DFT results

According to HSE06@PBE, KMgSb (P4/nmm) (-4.5% biaxial strain in the (001) plane, other dimensions held) has a theoretical minimum direct band gap of 2.162 eV. According to DFT-PBEsol, HgCd3S3Te (Cm) has an average of the 4 shortest interatomic distances from the Cd site of 2.586 Å. At the hybrid DFT (HSE06) level, lanthanum platinum bismuthide (F-43m) (with the lattice vectors of DyPtBi) shows a theoretical minimum direct band gap of 0.526 eV. At the GW (G0W0@PBE) level, SnWO5 (Pm) shows a theoretical band gap of 1.67 eV. According to PET-OMat-S (machine-learned potential), Ta3W2Cr3N4 (P4mm) (P = 4 GPa) has an average volume per atom of 11.3 A^3/atom. At the RPBE level, Cd3GaN (Pm-3m) (remark: without LO-TO splitting) shows a highest phonon wavenumber at q = 0 (without LO–TO splitting) of 319 cm-1. According to DFT-PBEsol, TaSbO5 (Pmmm) has a formation energy per atom of -2.04 eV atom⁻¹. According to PET-OMat-S (machine-learned potential), HfNb3O8 (C2/m) has a bulk elastic modulus of 210 GPa.